First-principles data

orthorhombic ordered Mo1.5W0.5IrCu [C222, no. 21] | HSE06 | near-Fermi-level density of states (DOS, window half-width ≈ 0.4 eV) 0.676 states/eV per atom | highest zone-center phonon frequency of the computed cell 239.2 cm^-1 | ΔE_mix vs. I4/mmm W2IrCu and I4/mmm Mo2IrCu -4.964 meV/atom